ordered In0.2Al0.8As0.4Sb0.6 (space group Cm, No. 8)
functional: HSE06
calculated bandgap energy: 0.3 eV

(10-10) Ga2ZnPd2Y surface (space group P-3m1, No. 164), 11.0 Å slab
functional: r2SCAN+SOC
calculated bandgap energy: 0.0 eV

InMo5V6 (space group Immm, No. 71)
functional: HSE06
calculated bandgap energy: 0.0 eV

SnHgCa, (10-10) surface slab, ~8 Å thick, outermost Hg replaced by Ag
functional: PBEsol
calculated bandgap energy: 0.0 eV

(101) Mn4CrNb5 surface (space group P4/mmm, No. 123), 11.9 Å slab
functional: HSEsol
calculated bandgap energy: 0.0 eV

Mg4Cu4Au (space group I4/mmm, No. 139)
functional: HSE06
calculated bandgap energy: 0.0 eV

(10-10) Al3RhRu2 surface (space group P-3m1, No. 164), 18.2 Å slab
functional: HSE12s
calculated bandgap energy: 0.0 eV

CuHf3 (space group P4/mmm, No. 123)
functional: HSE06
calculated bandgap energy: 0.0 eV

Sn2FeSr2BaO9 (space group P-3m1, No. 164)
functional: PBEsol+DMFT
calculated bandgap energy: 0.0 eV

Sn5SiN8 (space group R-3m)
functional: DD-RSH-CAM
calculated bandgap energy: 1.9 eV

CrMnAl2 (space group P4mm), (110) surface, 10.2 Å film
functional: HSE06
calculated bandgap energy: 0.0 eV

(11-20) Mn2PbO6 surface (space group P-31m, No. 162), 7.4 Å slab
functional: LDA
remark: not the ground state
calculated bandgap energy: 0.0 eV